Computed values

Q: What does DFT (PBEsol) give for Pt2Cu3Au3 in P2/m?
A: The formation energy is -0.04 eV per atom.

Task: estimate the PET-OMat-S (machine-learned potential) result for AgPb2As3 in Cc, no. 9.
Answer: formation energy 0.14 eV per atom

Q: What does DFT (LDA) give for CdWN2 in P63/mmc, no. 194 (remark: doubtful: it includes the strain energy of another functional's geometry)?
A: The formation energy is -0.36 eV per atom.

Q: What does DFT (PBEsol) give for Mn3Co4 in I4mm?
A: The formation energy is 0.10 eV per atom.

Task: estimate the DFT (PBEsol) result for TiIrCuAl5 in P3m1.
Answer: formation energy -0.42 eV per atom

Task: estimate the BEEF-vdW result for TiPt2Se4Te2 in Cm, no. 8.
Answer: formation energy -0.53 eV per atom

Q: What does DFT (PBEsol) give for ScB2C in Pmma?
A: The formation energy is -0.47 eV per atom.

Task: estimate the SevenNet-l3i5 (machine-learned potential) result for V3Mn5Co3Zn in P3m1, no. 156.
Answer: formation energy -0.11 eV per atom

Task: estimate the DFT (PBEsol) result for PbZnSe2 in P4/mmm, no. 123.
Answer: formation energy -0.32 eV per atom

Task: estimate the MS-B86bl result for Nb3Te in Pm-3n, no. 223.
Answer: formation energy -0.26 eV per atom

Q: What does DFT (LDA) give for La6MoO12 in R-3 (remark: doubtful: it includes the strain energy of another functional's geometry)?
A: The formation energy is -3.49 eV per atom.

Q: What does optB88-vdW give for NaSrLaBr6 in P3, no. 143 (remark: doubtful: it includes the strain energy of another functional's geometry)?
A: The formation energy is -2.59 eV per atom.

Task: estimate the PET-OMAD-S (machine-learned potential) result for Pt4AgPdPb2 in I4/mmm, no. 139.
Answer: formation energy -0.09 eV per atom

Task: estimate the PET-OMat-S (machine-learned potential) result for SrCaIr3Rh in R-3m, no. 166 (R-3m order with 75% unlike pairs).
Answer: formation energy -0.35 eV per atom

Task: estimate the SOGGA11 result for TaIr3Al2 in P63/mmc, no. 194.
Answer: formation energy -0.87 eV per atom

Task: estimate the DFT (LDA) result for Sb3Te4 in R-3m, no. 166.
Answer: formation energy -0.07 eV per atom

Task: estimate the DFT (PBEsol) result for Ca2InSbO6 in R3, no. 146.
Answer: formation energy -2.29 eV per atom

Task: estimate the r2SCAN+D3(BJ) result for HfSnPtSe6 in R3, no. 146.
Answer: formation energy -0.75 eV per atom

Q: What does MS-B86bl give for HfGeN2O in I4mm, no. 107?
A: The formation energy is -1.06 eV per atom.

Task: estimate the DFT (PBEsol) result for B5PBi2Sb2 in I-4m2.
Answer: formation energy 0.49 eV per atom

Q: What does PET-OMat-S (machine-learned potential) give for NiWP2 in P63/mmc?
A: The formation energy is -0.45 eV per atom.

Q: What does DFT (r2SCAN) give for Ni3AuCu2Sb2 in Amm2, no. 38?
A: The formation energy is 0.05 eV per atom.

Task: estimate the SOGGA result for Ca4AgTiN2 in Amm2, no. 38 (remark: doubtful: it includes the strain energy of another functional's geometry).
Answer: formation energy -0.32 eV per atom

Task: estimate the PET-OMat-S (machine-learned potential) result for Tl2In2SbTe3 in Imm2, no. 44.
Answer: formation energy -0.17 eV per atom

Task: estimate the PET-OMat-S (machine-learned potential) result for Li2CeN2 in P-3m1, no. 164.
Answer: formation energy -1.04 eV per atom

Q: What does DFT (PBEsol) give for BaTiAs2O8 in C2/m, no. 12?
A: The formation energy is -2.09 eV per atom.

Q: What does mBEEF give for In6AlN3As4 in R3m, no. 160?
A: The formation energy is 0.21 eV per atom.

Task: estimate the DFT (r2SCAN) result for ZrMoSi in I4/mmm, no. 139.
Answer: formation energy -0.68 eV per atom

Task: estimate the hybrid DFT (HSE06) result for BaNiPb2 in Cmcm.
Answer: formation energy -0.36 eV per atom

Q: What does vdW-DF-cx give for Ni8N in Fm-3m, no. 225 (spins ferromagnetic) (remark: doubtful: it includes the strain energy of another functional's geometry)?
A: The formation energy is -0.01 eV per atom.

Task: estimate the r2SCAN+rVV10 result for Fe3Mn2 in I4/mmm, no. 139 (remark: doubtful: it includes the strain energy of another functional's geometry).
Answer: formation energy 0.22 eV per atom

Q: What does DFT (PBEsol) give for MoCoNi2Si5 in Imm2, no. 44?
A: The formation energy is -0.39 eV per atom.